Simulation summary

Formula, Symmetry, Method, Result
La2YLuO6, "Pm, monoclinic", HSE06 hybrid DFT, computed smallest direct gap 5.633 eV
Ba2FeSnO6, P4/mmm, DFT (PBEsol), formation energy -2.13 eV per atom
W3Mo2Si10, C2/m, DFT (PBEsol), shortest distance from Si to its first shell of neighbours 2.578 Å; longest distance from Si to its first shell of neighbours 2.625 Å
Ga2AsBi, "P-4m2, tetragonal", DFT (PBE), lattice constant a 4.304 Å; lattice constant c 6.138 Å; density 6.183 g/cm³; mean distance to the nearest neighbour 2.602 Å; shortest distance from Bi to its first shell of neighbours 2.734 Å; longest distance from Bi to its first shell of neighbours 2.734 Å